Computed values

formula & symmetry & case & theory & lattice constant a [Å] & lattice constant c [Å] & mean distance from the doped site to its 4 nearest neighbours [Å] & change in volume per atom [%] \\
\hline
hexagonal zinc telluride & P6422 & Sn at the Te position, 1 in every 12 substituted & DFT-PBEsol & 4.281 & 9.489 & 2.622 & -0.015 \\